DFT results

When gaseous MoO (name: molybdenum monoxide) is calculated with ωB97M-V//ωB97X-D3(BJ) (remark: a ground state's spin is unsure), the Mo 5s share of the extra electron's orbital in the relaxed anion is 85 %, the Mo 4d share of the extra electron's orbital in the relaxed anion is 7 %, the share of the extra electron's orbital in the relaxed anion that lies outside the free atoms' occupied shells is 7 % and the root-mean-square radius of the extra electron's orbital in the relaxed anion is 2.4 Å.
We ran ωB97M-V//ωB97X-D3(BJ) on gaseous Mo(NH3) (name: amminemolybdenum) (remark: the ion is at best metastable) and found that its Mo 5s share of the extra electron's orbital in the relaxed anion is 71 %, its N 2s share of the extra electron's orbital in the relaxed anion is 4 %, its share of the extra electron's orbital in the relaxed anion that lies outside the free atoms' occupied shells is 19 % and its root-mean-square radius of the extra electron's orbital in the relaxed anion is 3.5 Å.
When gaseous Mo(OMe) (name: methoxomolybdenum) is calculated with ωB97M-V//ωB97X-D3(BJ), the Mo 5s share of the extra electron's orbital in the relaxed anion is 86 %, the share of the extra electron's orbital in the relaxed anion that lies outside the free atoms' occupied shells is 10 % and the root-mean-square radius of the extra electron's orbital in the relaxed anion is 2.8 Å.
We ran ωB97M-V//ωB97X-D3(BJ) on gaseous MoOS (name: oxosulfidomolybdenum) and found that its Mo 5s share of the extra electron's orbital in the relaxed anion is 42 %, its Mo 4d share of the extra electron's orbital in the relaxed anion is 31 %, its O 2p share of the extra electron's orbital in the relaxed anion is 11 %, its S 3p share of the extra electron's orbital in the relaxed anion is 5 %, its share of the extra electron's orbital in the relaxed anion that lies outside the free atoms' occupied shells is 12 % and its root-mean-square radius of the extra electron's orbital in the relaxed anion is 1.8 Å.
When gaseous Mo(NMe2) (name: (dimethylamido)molybdenum) is calculated with ωB97M-V//ωB97X-D3(BJ), the Mo 5s share of the extra electron's orbital in the relaxed anion is 85 %, the Mo 4d share of the extra electron's orbital in the relaxed anion is 4 %, the share of the extra electron's orbital in the relaxed anion that lies outside the free atoms' occupied shells is 10 % and the root-mean-square radius of the extra electron's orbital in the relaxed anion is 2.8 Å.
When gaseous Mo(PF3) (name: (trifluorophosphine)molybdenum) is calculated with ωB97M-V//ωB97X-D3(BJ) (remark: a ground state's spin is unsure; spin-contaminated), the Mo 5s share of the extra electron's orbital in the relaxed anion is 80 %, the share of the extra electron's orbital in the relaxed anion that lies outside the free atoms' occupied shells is 14 % and the root-mean-square radius of the extra electron's orbital in the relaxed anion is 2.6 Å.
When gaseous Mo(MeCp) (name: (methylcyclopentadienyl)molybdenum) is calculated with ωB97M-V//ωB97X-D3(BJ), the Mo 5s share of the extra electron's orbital in the relaxed anion is 73 %, the Mo 4d share of the extra electron's orbital in the relaxed anion is 13 %, the share of the extra electron's orbital in the relaxed anion that lies outside the free atoms' occupied shells is 9 % and the root-mean-square radius of the extra electron's orbital in the relaxed anion is 2.4 Å.